diamond cubic silicon (Fd$\bar{3}$m, No. 227), tin–hydrogen complex (Sn$_{Si}$–H$_{i}$), charge +1; r2SCAN meta-GGA (remark: such values missed their lab check; one k-point can split like atoms by about 0.3 eV; the frozen core may make Si's shifts 10 to 20% too large); Si 2p initial-state CLS (binding-energy scale, perfect-crystal reference) of one atom at a distance of 2.4 Å from the defect centre 0.75 eV; Si 2p ΔBE (initial state, defective minus perfect crystal, 2-atom average at 2.7 Å from the defect center) 0.33 eV; Si 2p initial-state CLS (binding-energy scale, perfect-crystal reference) of one atom at a distance of 3.0 Å from the defect centre 0.39 eV; Si 2p initial-state CLS (binding-energy scale, perfect-crystal reference) of one atom at a distance of 3.5 Å from the defect centre 0.32 eV; initial-state Si 2p core-level binding energy shift relative to the pristine crystal, averaged over 2 atoms at 3.7 Å from the defect center (lower value of 2 inequivalent site types at that distance) 0.31 eV; initial-state Si 2p core-level binding energy shift relative to the pristine crystal, averaged over 2 atoms at 3.7 Å from the defect center (higher value of 2 inequivalent site types at that distance) 0.37 eV